Calculations on an N atom (in C10H31N5Ta; bonded to H, 2 C and Ta) of reacted Ta(NMe2)5 (turned into C10H31N5Ta (with H from the slab, on O)) on SiO2(101) (α-cristobalite, single SiOH: 4.9 nm⁻²) (surface coverage 0.61 nm⁻²) with r2SCAN ΔSCF on r2SCAN+rVV10 geometries (remark: not checked against measurements; other products may be lower) yield a N 1s BE shift, ref. N bonded to 2 C and Ta in gaseous Ta(NMe2)5, averaged over 5 such atoms of 2.24 eV, a ground-state (initial-state) contribution to the N 1s binding-energy shift relative to N bonded to 2 C and Ta in gaseous Ta(NMe2)5, averaged over 5 such atoms of 2.17 eV and a final-state (screening) part of the N 1s shift relative to N bonded to 2 C and Ta in gaseous Ta(NMe2)5, a mean over 5 such atoms of 0.07 eV.
With HSE06, we obtain for an O vacancy near the interface of orthorhombic HfO2(100) on amorphous Al2O3 (2.1 Å into the orthorhombic HfO2 from interface 2, at a site bonded to 3 Hf) (remark: one site in one model) a net spin moment, q = 0 of 0.00 μ_B and a shortest distance between Hf atoms on opposite sides of the vacancy, charge state 0 of 3.41 Å.
Calculations on an ordered monolayer of the alcohol C4H10O (R-OH → RO* + H*, R = butyl, H* on a surface anion) on bare GaN(10-10) (4.06 molecules per nm², 2 per cell) with r2SCAN+rVV10 on rev-vdW-DF2 geometries (remark: this kind of calculation missed its lab check; such changes were mostly too negative) yield a Φ_coated − Φ_uncoated (step in E_vac at zero band bending) of -0.29 eV.
Calculations on the reaction O-H* + O-Zr(OH)3* → (O)2Zr(OH)2* + H2O (condensation; following O-H* + ZrCl4 → O-ZrCl3* + HCl and then O-ZrCl3* + H2O → O-ZrCl2(OH)* + HCl and then O-ZrCl2(OH)* + H2O → O-ZrCl(OH)2* + HCl and then O-ZrCl(OH)2* + H2O → O-Zr(OH)3* + HCl; the grafted Zr is bonded to one O and two OH of the surface) on (0001) surface of α-Al2O3, hydroxylated with 15.3 bridging OH per nm² (1.37 nm² supercell) with HSE06-D3(BJ)//r2SCAN+rVV10 yield a slab LUMO energy relative to vacuum after the reaction step (any gaseous product removed) of -0.99 eV.
With PBEsol ΔSCF on r2SCAN geometries, we obtain for an O atom (bonded to 1 Si at 1.64 Å and 1 Ta at 1.91 Å with an angle of 134°; 2.5 Å from the defect's centre; 2.0 Å into the amorphous SiO2 from the electrode's outer plane) at an O vacancy (3.9 Å into the amorphous SiO2 from the electrode's outer plane) in a stack of amorphous SiO2 sandwiched between TaN(001) electrodes with 4.0 additional O atoms/nm² (remark: atoms' shifts narrowly missed their lab check; one small model of the interface; the shift's zero is unsure by a few tenths of an eV) an O 1s CLS vs. the mean BE 3–5.5 Å from the metal in defect-free a-SiO2 of -1.33 eV, an O 1s core-level shift in the initial-state approximation, referenced to the average over sites 3–5.5 Å from the metal in defect-free a-SiO2 of 0.23 eV and an O 1s core-level shift due to final-state effects, taking as reference the mean line 3 to 5.5 Å from the metal in the defect-free amorphous SiO2 layer of -1.56 eV.
With r2SCAN with semicore states, we obtain for an O atom (bonded to 2 In, 1 Ga and 1 Zn at 1.84 to 2.30 Å) in non-crystalline In–Ga–Zn oxide with [In]:[Ga]:[Zn] = 2:1:3 (quenched structure 5, no defects) (remark: such values missed their lab check; a learned potential made the glass; the sign means little, as η is near 1) a ¹⁷O C_Q of -2.46 MHz.
With r2SCAN ΔSCF, we obtain for a Ga atom (neighbours O at 1.80, 1.84, 1.86 and 1.86 Å; nearest metal Ga at 2.96 Å) in non-crystalline In–Ga–Zn oxide with [In]:[Ga]:[Zn] = 2:3:1 (quenched structure 7, no defects) (remark: not checked against measurements; a learned potential made the glass) a Ga 2p core-level binding energy shift relative to the Ga average in the defect-free film of -0.26 eV.
Calculations on atomic N adsorbed on Ru(0001) precovered with 2.9 tmm per nm² (1.02 nm² cell, tmm: trimethylenemethane) with optB88-vdW//rev-vdW-DF2 (remark: the same calculation in rev-vdW-DF2 missed its lab check on clean surfaces) yield a reaction energy of formation from gaseous NH3 and gaseous H2 of -0.10 eV and an adsorption energy difference from the bare surface (positive if weaker) of 0.28 eV.